EAM (force field) run on PtAu (P4/mmm), (110) surface, 6.0 Å film finished: γ_surf = 1.4 J/m^2
PBE run on Zr3Ti2C5 (C2/m) finished: near-Fermi-level density of states (DOS, window half-width ≈ 0.4 eV) = 0.166 states/eV per atom
LAK run on PZT 50/50 (No. 6), neutral Ti self-interstitial, 30-atom supercell finished: calculated largest E_g near the Fermi energy = 1.989 eV, calculated energy of the lowest unoccupied state relative to the highest occupied state = 0.451 eV
PET-OMAD-S (machine-learned potential) run on CdZn3Se2Te2 (No. 35) finished: atomic volume = 27 Å³ per atom